Crystal  Space group  Case  Theory  Remark  Result  measured
rock-salt scandium nitride(001) slab  Fm-3m, cubic  t_film = 11.3 Å  DFT (PBE)  doubtful: the gap is so narrow that the bands may be crossed or inverted  theoretical energy gap 0.03 eV  bulk ScN (Fm-3m): band gap 0.9 eV
w-aluminum nitride(10-10) slab  -  t_film = 16.3 Å  DFT (PBE)  -  E_surf 2.17 J/m^2  -
Ga4TeSe3  P3m1  -  PBE+D3(BJ)  -  lattice parameter along the a axis 3.865 Å; lattice parameter c 16.03 Å  -
Sr2S3  I41md, tetragonal  -  HSE06 hybrid DFT  -  theoretical energy gap 2.37 eV  -